{"compound": "monoclinic NaLi2Cu(CO3)(PO4)", "space_group": "P2_1/m, monoclinic", "method": "r2SCAN+U", "calculated bandgap [eV]": 2.36}
{"compound": "Fe7Ti5O18", "space_group": "P1", "method": "derived from the RPA on the spins' coupling (on r2SCAN+U's orbitals)", "abs(ΔE_RPA) between FM and the lowest-lying non-FM ordering [meV per magnetic atom]": 44}
{"compound": "monoclinic Mg2ZnS3", "space_group": "Cc, monoclinic", "method": "r2SCAN+rVV10", "V/N [Å^3/atom]": 21.4}
{"compound": "Ta2CrB2", "space_group": "P4/mbm", "system": "(211) surface, no spin", "method": "r2SCAN", "γ_surf [J m⁻²]": 3.75}
{"compound": "triclinic Ca2(Se2O5)(SeO3)", "space_group": "P-1, triclinic", "method": "HSE06", "calculated bandgap [eV]": 4.92}
{"compound": "cubic TmCrF6", "space_group": "Fm-3m, cubic", "method": "r2SCAN+U", "shear modulus of elasticity [GPa]": 45, "Young's modulus E [GPa]": 118}
{"compound": "orthorhombic ordered Mg0.5Cd0.5O", "space_group": "Pna2_1, orthorhombic", "method": "r2SCAN", "volumetric mass density [g/cm3]": 5.06, "atomisation energy per atom [eV per atom]": 4.14}
{"compound": "tetragonal NdFe2Ge2(103) surface", "space_group": "I4/mmm, tetragonal", "method": "r2SCAN", "γ_surf [J m⁻²]": 1.18}
{"compound": "K5Te3", "space_group": "I4/m", "method": "HSE06", "calculated bandgap [eV]": 0.94}
{"compound": "MgHgO2", "space_group": "R-3m", "method": "HSE06", "calculated direct band gap [eV]": 3.68, "calculated SOC-corrected band gap [eV]": 3.10}
{"compound": "LaMg2Ni9", "space_group": "R-3m", "method": "r2SCAN+DMFT at 600 K with a fixed double counting, paramagnetic", "paramagnetic DMFT band gap [eV]": 0.0, "highest DMFT-calculated instantaneous local moment along the quantization axis [Bohr magnetons]": 0.98, "largest long-time local moment (z component, paramagnetic DMFT) [Bohr magnetons]": 0.14}
{"compound": "rock-salt cobalt monohydride", "method": "OFR2", "heat of formation [eV per atom]": 0.03}